Simulation summary

Li$_{2}$AlBSe$_{4}$ (I$\bar{4}$) by DFT-r2SCAN → electron effective mass 0.42 m₀
K$_{2}$CaI$_{4}$ (I4/mmm) by TPSS → electron effective mass 0.66 m₀
SO2 (Aea2), at 3 GPa by PBEsol+D3(BJ) → electron effective mass 2.05 m₀
Pb2AlBiO6 (I4/m) by MS2 → electron effective mass 0.71 m₀